Calculated properties

* α-cristobalite SiO$_2$(101) with an F coverage of 4.9 nm⁻², etch step (*O)SiF3 + *Si-F → *O-*Si + SiF4(g) (SiF4 leaving, with a neighbour's F; once the site has reacted with 2 HF), simulation cell with a 1.63 nm² cross-section parallel to the surface: ωB97M-V//r²SCAN+rVV10 with a CCSD(T) cluster correction (remark: r2SCAN+rVV10 missed its lab check on barriers; a lower path may exist) reaction barrier 3.18 eV, energy barrier of the back reaction from the adsorbed products 0.49 eV